First-principles data

rev-vdW-DF2 predicts that atomic fluorine on Nb(110) (1.6 × 10¹⁴ F atoms/cm², lowest-energy position) has a height of F relative to the top atomic plane of the clean surface of 1.42 Å, a F–Nb nearest-neighbour distance of 2.24 Å and a Bader charge on F of -0.79 e.